Computed values

At the hybrid DFT (HSE06) level, Mg_{Hf}-W_{Hf} in ordered Hf0.5Zr0.5O2 [Pc, no. 7] (polar orthorhombic phase, Hf and Zr in alternate (001) planes, charge +1, spin 1/2, about C1 symmetry, nucleus: Zr with 7 O at 2.02 to 2.28 Å, 2.28 Å from the atom with the most spin) (remark: the isotropic part is numerically unsure by about 3 MHz; the isotropic part lacks core polarization) shows an isotropic ⁹¹Zr HFCC of 10.3 MHz.
At the r²SCAN on HSE06 geometries level, N on O's site next to Sc on Zr's site in monoclinic ZrO2 [P21/c] (charge -1, spin 1/2, on the O site with 4 Zr at a mean 2.21 Å, about C1 symmetry, nucleus: Zr with 6 O at 2.09 to 2.25 Å and 1 N at 2.21 Å, 2.21 Å from the atom with the most spin) (remark: this charge is never the stable one; the isotropic part is numerically unsure by about 3 MHz; the isotropic part lacks core polarization; in a test radical the isotropic part was over 25% off the all-electron value) shows an isotropic ⁹¹Zr HFCC of 11.6 MHz.